Calculated properties

tantalum nitride (Ta₅N₆) (#193); r²SCAN (remark: the magnetic order is undecided); magnetization M: 0.06 μB per atom
DyGa₃ intermetallic (#221); r²SCAN (remark: 4f moments left out); magnetization M: 0.00 μB per atom
TaTc (Pm-3m), (221) surface; r²SCAN; surface energy per unit area: 3.52 J/m^2
magnesium tin oxide (MgSnO₃) (#161); G0W0 with spin-orbit coupling; computed E_g: 4.87 eV [lab value: MgSnO3 (phase not stated): optical gap = 3.38 eV (film, direct allowed, spray-deposited from 1:1 Mg:Sn solution, annealed at 500 C, Tauc plot)]
LaFeTeO₆ (#149); r2SCAN+U; B_0: 141 GPa
lithium dysprosium oxide (LiDyO₂) (#62); HSE (remark: 4f levels left out); computed minimum direct band gap: 6.30 eV
CrTi₇O₈(SO₄)₈ (#1); r²SCAN; ρ_calc: 2.94 g/cm3; ΔE vs. competing phases: 10 meV atom⁻¹; cohesive energy of the solid: 5.25 eV atom⁻¹
Ag₂CdSiSe₃S (#8), iron-for-silicon substitution; the study of a defect (r2SCAN+rVV10, against HSE06's band edges); defect formation energy (DFE) with E_F at the center of the band gap, under defect-favoring growth conditions: 0.55 eV; defect formation energy E_f (most stable site, E_F at mid-gap, growth conditions favoring the defect): 0.55 eV
BaBS3 (P21/c), neutral B vacancy; r²SCAN; total magnetic moment difference (cell with one vacancy minus perfect cell): 1 Bohr magnetons
Zr3N2 (Immm), (100) surface; r²SCAN (remark: on (100), next to Zr); final-state energy for H₂O dissociation onto adjacent sites (r2SCAN): -2.91 eV
BaLa₈CoSi₆O₂₆ (#143); r2SCAN+U; formation enthalpy: -3.51 eV atom⁻¹
YNiAl₄ intermetallic (#63); r²SCAN; ρ_calc: 4.15 g/cm3; ΔE vs. competing phases: -3 meV atom⁻¹; cohesive energy of the solid: 4.44 eV atom⁻¹; density of states at the Fermi level: 0.32 per eV per atom
rubidium lithium zinc oxide (RbLiZn₂O₃) (#136), (1 1 0) slab; r2SCAN+rVV10; surface energy per unit area: 0.80 J/m^2
tantalum sulfide (TaS₅) (#11); rev-vdW-DF2; V/N: 21.2 Å³/atom
La₂Te₂S (#36), (0 1 1) slab; r2SCAN+rVV10; surface energy per unit area: 0.69 J/m^2
Nb₅C₄N (#87); r²SCAN; B_0: 306 GPa